First-principles data

Q: What does r²SCAN give for BaAl2ZrO6 [P21/c] (+1.2% biaxial strain in the (001) plane)?
A: The unit cell dimension a is 5.584 Å, the unit-cell parameter b is 5.261 Å, the lattice parameter c is 10.46 Å, the D_calc is 4.546 g/cm^3, the mean nearest-neighbour distance is 1.873 Å and the smallest first-neighbour distance of zirconium is 2.010 Å.

Q: What does r²SCAN give for Sc4Sb2PTe [P4/mmm]?
A: The D_calc is 5.077 g/cm^3, the mean nearest-neighbour distance is 2.875 Å, the unit cell dimension a is 5.751 Å, the lattice parameter c is 5.755 Å and the avg. NN distance at the Te site (6 neighbors) is 2.876 Å.

Task: estimate the r²SCAN result for SrZrSe3 [Pnma] (-0.5% uniaxial strain along [001]).
Answer: unit cell dimension a 9.062 Å, unit-cell parameter b 3.992 Å, lattice parameter c 14.50 Å, D_calc 5.264 g/cm^3, mean nearest-neighbour distance 2.754 Å and smallest first-neighbour distance of strontium 3.181 Å

Task: estimate the GLLB-SC result for tetragonal scheelite BiVO4 [I41/a] (-3% uniaxial strain along [001], other dimensions held).
Answer: computed band-gap energy 3.28 eV

Q: What does SevenNet-0 (machine-learned potential) give for Be3Zn3Se5Te [P3m1] (remark: without LO-TO splitting)?
A: The maximum zone-center phonon frequency (no LO-TO splitting) is 510 cm-1.

Task: estimate the r2SCAN+D3(BJ) result for BiOF [R-3m].
Answer: electron band mass 0.53 mₑ

Q: What does GGA-PBEsol give for TiW7 [P4/mmm]?
A: The mean density of states in a window of roughly ±0.2 eV centred on EF is 0.385 states/eV per atom.

Q: What does HSE06+D3 give for Hf4ZrS6Se4 [P3m1] (at 0.5 GPa)?
A: The mean atomic volume is 23.4 Å³/atom.

Task: estimate the r2SCAN+D3(BJ) result for ordered In2SSe1.5Te0.5 [Pm] (at 4.5 GPa).
Answer: longest Se–neighbour distance in the first coordination sphere 2.653 Å and relative volume change -10.68 %

Q: What does r²SCAN give for AgI3 [R-3m] (at 6 GPa) (remark: doubtful)?
A: The lattice parameter c is 27.25 Å.

Q: What does GGA-PBEsol give for Hf6Al2PN [C2/m]?
A: The mean atomic volume is 17.8 Å³/atom.

Q: What does MEAM (force field) give for V2Pd3 [I4/mmm] (-3% uniaxial strain along [110])?
A: The mean atomic volume is 14.4 Å³/atom.

Task: estimate the GGA-PBEsol result for Al4N2AsSb [P3m1] (at 5 GPa).
Answer: unit cell dimension a 3.101 Å, lattice parameter c 14.43 Å, D_calc 4.597 g/cm^3, mean nearest-neighbour distance 2.146 Å, smallest first-neighbour distance of nitrogen 1.868 Å and longest N–neighbour distance in the first coordination sphere 1.937 Å

Task: estimate the SevenNet-l3i5 (machine-learned potential) result for Pt5NiGe3 [Amm2] (at 6 GPa).
Answer: mean atomic volume 14.8 Å³/atom

Task: estimate the optPBE-vdW result for Sr2YO3F [P4/nmm].
Answer: electron band mass 0.44 mₑ

Q: What does DFT-LDA give for ordered CdS0.25Se0.75 [Pmm2]?
A: The hole conductivity effective mass (directional harmonic mean) is 0.125 mₑ.

Q: What does r2SCAN+D3(BJ) give for Nb2MoTe6 [C2/m]?
A: The mean atomic volume is 26.6 Å³/atom.

Task: estimate the r2SCAN+D3(BJ) result for ZrMo3S8 [Imm2] (+2% biaxial strain in the (010) plane).
Answer: unit cell dimension a 3.318 Å, unit-cell parameter b 24.25 Å, lattice parameter c 5.791 Å, D_calc 4.530 g/cm^3, mean nearest-neighbour distance 2.440 Å and smallest first-neighbour distance of sulfur 2.423 Å

Q: What does r²SCAN give for Na4BaAs2 [R-3m]?
A: The enthalpy of formation is -0.77 eV/atom.

Task: estimate the PET-OMat-S (machine-learned potential) result for MnN [I4/mmm] (+1% biaxial strain in the (001) plane).
Answer: energy difference ΔE with respect to the unstrained lattice 1.746 meV/atom and half-trace of the in-plane stress tensor (compression negative) 2.645 GPa

Task: estimate the HSE06+D3 result for CO2-III.
Answer: computed band-gap energy 8.33 eV

Q: What does BEEF-vdW give for Y5As4Te [Immm] (on the lattice of Sc5As4Te)?
A: The mean density of states in a window of roughly ±0.2 eV centred on EF is 0.165 states/eV per atom.

Task: estimate the HSE result for Sn2TiTe2Se4 [C2/m].
Answer: mean density of states in a window of roughly ±0.2 eV centred on EF 0.180 states/eV per atom

Q: What does SOGGA give for rocksalt CoO [Fm-3m] (+1.6% biaxial strain in the (110) plane) (remark: not the ground state)?
A: The net magnetic moment μ is 1.34 μ_B/atom.